DFT results

Compound, Symmetry, Case, Functional, Thermal expansion anisotropy (α_max − α_min along the cell axes) from 300 K to 1600 K in MD with a universal potential [10⁻⁶/K]
C3N10Sc6, "C2/m, monoclinic", temperature: 1600, PET-MAD, 8.3